- BaAs2O6 (P-31m): r2SCAN net spin moment 0.00 μB/atom
- TlAlW2O8 (P-3m1): r2SCAN net spin moment 0.00 μB/atom
- ZrP2 (P4/nmm): r2SCAN net spin moment 0.00 μB/atom
- MgTiO2 (P6_3/mmc): r2SCAN net spin moment 0.00 μB/atom
- Sr2CoTaO6 (P-62c): r2SCAN net spin moment 0.00 μB/atom
- KCo4Si8 (P-3m1): r2SCAN net spin moment 0.00 μB/atom
- CePmN2 (Fd-3m): r2SCAN (remark: 4f moments left out; the magnetic order is undecided) net spin moment 0.14 μB/atom
- Zn2AuAlSe4 (I-42m): r2SCAN net spin moment 0.00 μB/atom